Computed values

| crystal | case | functional | remark | initial-state Ga 1s binding-energy shift (relative to its element's mean in the defect-free film) [eV] | initial-state Ga 1s binding-energy shift (relative to the same atom without the defect) [eV] |
|---|---|---|---|---|---|
| low-density amorphous structure of InGaZnO₄ at 5.24 grams per cubic centimetre | Ga atom (bonded to 4 O; 3.09 Å from the defect) at interstitial H (charge +1; as a hydroxyl; nearest metals Ga at 2.4 Å, Zn at 2.7 Å, Zn at 2.9 Å, Zn at 2.9 Å and Ga at 3.1 Å) | r2SCAN | not checked against measurements; a learned potential made the glass; without the cell's charged background, about 0.2 eV higher per unit of positive charge; with the core hole its sign may differ | 0.20 | 0.09 |
| amorphous In-Ga-Zn oxide (In:Ga:Zn = 1:3:6) | Ga atom (bonded to 4 O; 3.57 Å from the defect) at interstitial H (charge +1; as a hydroxyl; nearest metals Zn at 2.4 Å, Ga at 2.5 Å, Zn at 2.6 Å, Zn at 2.8 Å and Zn at 2.9 Å) | r2SCAN | not checked against measurements; a learned potential made the glass; without the cell's charged background, about 0.2 eV higher per unit of positive charge; with the core hole its sign may differ | -0.05 | 0.00 |
| am-Ga₂O₃ | Ga atom (bonded to 5 O; 3.72 Å from the defect) at interstitial H (charge -1; as H on metal; nearest metals Ga at 1.6 Å, Ga at 2.1 Å, Ga at 2.8 Å, Ga at 2.8 Å and Ga at 3.5 Å) | r2SCAN | not checked against measurements; a learned potential made the glass; usually not the lowest form at this charge; without the cell's charged background, about 0.2 eV higher per unit of positive charge; with the core hole its sign may differ | -0.05 | -0.11 |
| amorphous InGaZnO_x (In/Ga/Zn molar ratio 2/2/1) | Ga atom (with a share of the trapped electrons; neighbours O at 1.85, 1.87 and 1.91 Å; nearest metal In at 2.69 Å; 5.87 Å from the defect) at interstitial H (charge -1; as a hydroxyl; nearest metals Zn at 2.5 Å, In at 2.6 Å, In at 2.6 Å, Zn at 2.9 Å and Ga at 3.0 Å) | r2SCAN | not checked against measurements; a learned potential made the glass; metals trap two of the electrons, and in HSE06 such forms are almost never as stable as charge +1; includes a lasting rearrangement of the glass; without the cell's charged background, about 0.2 eV higher per unit of positive charge; with the core hole its sign may differ | -0.24 | -0.19 |
| amorphous InGaZnO_x (In/Ga/Zn molar ratio 1/2/1) | Ga atom (bonded to 4 O; 3.74 Å from the defect) at interstitial H (charge -1; as H on metal; nearest metals Zn at 1.6 Å, Ga at 1.8 Å, In at 3.1 Å, Ga at 3.2 Å and Ga at 3.2 Å) | r2SCAN | not checked against measurements; a learned potential made the glass; usually not the lowest form at this charge; without the cell's charged background, about 0.2 eV higher per unit of positive charge; with the core hole its sign may differ | 0.13 | 0.08 |
| amorphous InGaZnO_x (In/Ga/Zn molar ratio 1/3/2) | Ga atom (bonded to 4 O; 3.18 Å from the defect) at interstitial H (charge +1; as a hydroxyl; nearest metals Zn at 2.5 Å, In at 2.7 Å, Zn at 2.8 Å, Ga at 3.0 Å and Zn at 3.0 Å) | r2SCAN | not checked against measurements; a learned potential made the glass; without the cell's charged background, about 0.2 eV higher per unit of positive charge; with the core hole its sign may differ | -0.10 | 0.03 |
| amorphous InGaZnO_x (In/Ga/Zn molar ratio 3/1/1) | Ga atom (bonded to 4 O; 3.49 Å from the defect) at interstitial H (charge -1; as a hydroxyl; nearest metals Ga at 2.5 Å, In at 2.7 Å, In at 3.0 Å, In at 3.0 Å and In at 3.3 Å) | r2SCAN | not checked against measurements; a learned potential made the glass; it may ionize in a larger cell; metals trap two of the electrons, and in HSE06 such forms are almost never as stable as charge +1; includes a lasting rearrangement of the glass; without the cell's charged background, about 0.2 eV higher per unit of positive charge; with the core hole its sign may differ | -0.19 | -0.15 |
| amorphous InGaZnO_x (In/Ga/Zn molar ratio 2/3/1) | Ga atom (bonded to 4 O; 3.87 Å from the defect) at an O vacancy holding two H (charge 0; as two H on metals; the missing O was bonded to 2 In, 1 Ga and 1 Zn; nearest metals In at 1.8 Å, Ga at 2.1 Å, Zn at 2.4 Å, In at 2.4 Å and In at 3.4 Å) | r2SCAN | not checked against measurements; a learned potential made the glass; with the core hole its sign may differ | -0.45 | -0.13 |
| amorphous In-Ga-O with In:Ga = 3:1 | Ga atom (bonded to 5 O; to 4 O without the defect; 2.86 Å from the defect) at interstitial H (charge -1; as a hydroxyl; nearest metals In at 2.6 Å, In at 2.6 Å, In at 2.7 Å, Ga at 2.8 Å and Ga at 2.9 Å) | r2SCAN | not checked against measurements; a learned potential made the glass; it may ionize in a larger cell; metals trap two of the electrons, and in HSE06 such forms are almost never as stable as charge +1; without the cell's charged background, about 0.2 eV higher per unit of positive charge; with the core hole its sign may differ | 0.13 | 0.03 |
| amorphous In-Ga oxide (In:Ga = 1:1) | Ga atom (bonded to 4 O; to 5 O without the defect; 3.62 Å from the defect) at an O vacancy holding two H (charge +2; as one H on metal and a hydroxyl; the missing O was bonded to 1 In and 2 Ga; nearest metals Ga at 1.8 Å, Ga at 1.9 Å, In at 2.4 Å, Ga at 3.4 Å and In at 3.8 Å) | r2SCAN | not checked against measurements; a learned potential made the glass; without the cell's charged background, about 0.2 eV higher per unit of positive charge; with the core hole its sign may differ | 0.22 | 0.40 |
| amorphous InGaZnO_x (In/Ga/Zn molar ratio 3/2/1) | Ga atom (bonded to 4 O; 3.95 Å from the defect) at an O vacancy (charge 0; the missing O was bonded to 3 In and 1 Ga; nearest metals In at 1.4 Å, Ga at 2.1 Å, In at 2.3 Å, In at 2.6 Å and Zn at 3.3 Å) | r2SCAN | not checked against measurements; a learned potential made the glass; it may ionize in a larger cell; with the core hole its sign may differ | 0.34 | 0.28 |
| amorphous InGaZnO_x (In/Ga/Zn molar ratio 1/1/2) | Ga atom (bonded to 4 O; 3.35 Å from the defect) at an O vacancy holding two H (charge 0; as two H on metals; the missing O was bonded to 2 In and 2 Zn; nearest metals Zn at 1.8 Å, In at 2.2 Å, In at 2.4 Å, Zn at 3.0 Å and Ga at 3.4 Å) | r2SCAN | not checked against measurements; a learned potential made the glass; with the core hole its sign may differ | 0.15 | 0.03 |
| amorphous InGaZnO_x (In/Ga/Zn molar ratio 3/1/2) | Ga atom (bonded to 4 O; to 5 O without the defect; 2.18 Å from the defect) at an O vacancy (charge +2; the missing O was bonded to 3 In and 1 Ga; nearest metals Ga at 2.2 Å, In at 2.3 Å, In at 2.4 Å, In at 2.5 Å and Zn at 3.2 Å) | r2SCAN | not checked against measurements; a learned potential made the glass; without the cell's charged background, about 0.2 eV higher per unit of positive charge; with the core hole its sign may differ | 0.11 | 0.40 |
| amorphous In-Ga-O with In:Ga = 1:5 | Ga atom (bonded to 4 O; 2.72 Å from the defect) at interstitial H (charge -1; as a hydroxyl; nearest metals Ga at 2.5 Å, In at 2.6 Å, Ga at 2.7 Å, Ga at 3.0 Å and Ga at 3.1 Å) | r2SCAN | not checked against measurements; a learned potential made the glass; metals trap two of the electrons, and in HSE06 such forms are almost never as stable as charge +1; without the cell's charged background, about 0.2 eV higher per unit of positive charge; with the core hole its sign may differ | -0.41 | -0.08 |
| amorphous InGaZnO_x (In/Ga/Zn molar ratio 2/1/3) | Ga atom (bonded to 4 O; to 5 O without the defect; 2.62 Å from the defect) at interstitial H (charge -1; as H on metal; nearest metals In at 1.7 Å, Ga at 2.6 Å, Zn at 2.7 Å, Ga at 2.8 Å and Zn at 3.1 Å) | r2SCAN | not checked against measurements; a learned potential made the glass; usually not the lowest form at this charge; includes a lasting rearrangement of the glass; without the cell's charged background, about 0.2 eV higher per unit of positive charge; with the core hole its sign may differ | -0.10 | 0.06 |
| amorphous Ga-Zn-O with Ga:Zn = 1:2 | Ga atom (bonded to 4 O; 2.96 Å from the defect) at an O vacancy (charge +2; the missing O was bonded to 2 Ga and 2 Zn; nearest metals Ga at 2.1 Å, Zn at 2.4 Å, Zn at 2.8 Å, Ga at 3.0 Å and Zn at 3.4 Å) | r2SCAN | not checked against measurements; a learned potential made the glass; includes a lasting rearrangement of the glass; without the cell's charged background, about 0.2 eV higher per unit of positive charge; with the core hole its sign may differ | 0.66 | 0.43 |
| amorphous InGaZnO_x (In/Ga/Zn molar ratio 10/1/1) | Ga atom (bonded to 4 O; 3.62 Å from the defect) at an O vacancy (charge +2; the missing O was bonded to 2 In, 1 Ga and 1 Zn; nearest metals Zn at 1.9 Å, In at 2.3 Å, In at 2.5 Å, Ga at 2.5 Å and Ga at 3.6 Å) | r2SCAN | not checked against measurements; a learned potential made the glass; without the cell's charged background, about 0.2 eV higher per unit of positive charge; with the core hole its sign may differ | -0.12 | 0.00 |
| amorphous InGaZnO_x (In/Ga/Zn molar ratio 2/1/1) | Ga atom (bonded to 4 O; 3.22 Å from the defect) at an O vacancy holding one H (charge -1; as H on metal; the missing O was bonded to 2 Ga and 1 Zn; nearest metals Ga at 1.7 Å, Ga at 1.9 Å, Zn at 2.4 Å, Ga at 2.6 Å and Ga at 3.7 Å) | r2SCAN | not checked against measurements; a learned potential made the glass; the structure isn't a minimum in HSE06; metals trap two of the electrons, and in HSE06 such forms are almost never as stable as charge +1; without the cell's charged background, about 0.2 eV higher per unit of positive charge; with the core hole its sign may differ | -0.05 | -0.03 |
| amorphous InGaZnO_x (In/Ga/Zn molar ratio 2/1/2) | Ga atom (bonded to 5 O; 3.20 Å from the defect) at an O vacancy (charge 0; the missing O was bonded to 1 In and 2 Ga; nearest metals Ga at 1.6 Å, Ga at 1.6 Å, In at 2.7 Å, Ga at 3.2 Å and Zn at 3.3 Å) | r2SCAN | not checked against measurements; a learned potential made the glass; with the core hole its sign may differ | -0.32 | 0.00 |
| amorphous Ga-Zn-O with Ga:Zn = 5:1 | Ga atom (bonded to 4 O; 3.47 Å from the defect) at an O vacancy holding one H (charge -1; as H on metal; the missing O was bonded to 3 Ga; nearest metals Ga at 1.5 Å, Ga at 1.7 Å, Ga at 1.9 Å, Ga at 3.3 Å and Ga at 3.5 Å) | r2SCAN | not checked against measurements; a learned potential made the glass; metals trap two of the electrons, and in HSE06 such forms are almost never as stable as charge +1; without the cell's charged background, about 0.2 eV higher per unit of positive charge; with the core hole its sign may differ | -0.48 | -0.04 |
| amorphous In-Ga-Zn oxide (In:Ga:Zn = 5:1:3) | Ga atom (bonded to 5 O; 4.00 Å from the defect) at interstitial H (charge -1; as H on metal; nearest metals In at 1.8 Å, Zn at 1.9 Å, In at 2.7 Å, Zn at 2.8 Å and Zn at 3.6 Å) | r2SCAN | not checked against measurements; a learned potential made the glass; usually not the lowest form at this charge; without the cell's charged background, about 0.2 eV higher per unit of positive charge; with the core hole its sign may differ | 0.14 | -0.07 |